AgHgVO4 (C2) | r2SCAN | average QTAIM atomic volume of Ag: 18.5 Å³ | average QTAIM atomic volume of Hg: 18.7 Å³ | average QTAIM atomic volume of V: 7.5 Å³ | average QTAIM atomic volume of O: 13.7 Å³
V-W-Cr compound V$_{4}$W$_{3}$Cr$_{2}$ (C2/m) | r2SCAN | volume-normalised absorption cross-section of a small spherical particle in water over 400–700 nm: 10 μm²/μm³ | volume-normalised absorption cross-section of a small spherical particle in water over 700–1350 nm: 4.3 μm²/μm³
Sm$_{2}$O$_{2}$Se (P$\bar{3}$m1) | r2SCAN (remark: 4f levels left out) | band-gap shift per unit pressure: 14.7 meV/GPa | calculated change in band gap per unit volumetric strain: -1.67 eV | calculated direct band gap deformation potential ∂E$_{g}$,dir/∂ln V: -3.23 eV | bulk modulus −V(∂P/∂V): 114 GPa
Sr$_{2}$Ti$_{13}$O$_{22}$ (strontium titanium oxide) (C2) | HSE06 | calculated smallest direct band-gap energy E$_{g}$,dir: 1.67 eV
Sr-Ca-Ni-Zn compound SrCaNiZn (R3m) | r2SCAN+rVV10 | ΔH$_{f}$: -0.14 eV atom⁻¹
EuCu$_{2}$SiS$_{4}$ (I$\bar{4}$2m) | r2SCAN shifted to the HSE06 gap | calculated optical absorption onset relative to E$_{g}$: 0.40 eV | direct absorption onset at α = 10 μm⁻¹: 2.91 eV | optical absorption coefficient for vertical transitions at a wavelength of 589 nm: 0.00 per μm | η$_{max}$ of an ideal 0.5 μm thick solar cell (direct transitions only): 12.4 %
BaAgRu$_{2}$O$_{8}$ (barium silver ruthenium oxide) (C2/m) | HSE06 | largest unsigned sphere-projected magnetic moment among ruthenium sites: 0.63 μB | largest unsigned sphere-projected magnetic moment among oxygen sites: 0.18 μB
Ca-Pd-Au compound Ca$_{4}$PdAu$_{3}$ (I4/mmm) | r2SCAN | ε$_{2}$ at 3 eV excluding the intraband (Drude) term: 4.7 | ε$_{2}$ at 5 eV excluding the intraband (Drude) term: 5.9